Computed values

We ran LDA on Mg3S2Se (No. 8) and found that its electron band mass is 0.22 mₑ.
When Cu2CdSiTe4 (No. 31) is calculated with r2SCAN, the electron band mass is 0.11 mₑ.
When Li2Sn3PbCl10 (No. 1) is calculated with PBEsol (remark: doubtful), the electron band mass is 0.68 mₑ.
We ran PBEsol on Mg7PbS4Se2Te2 (I4mm) and found that its electron band mass is 0.37 mₑ.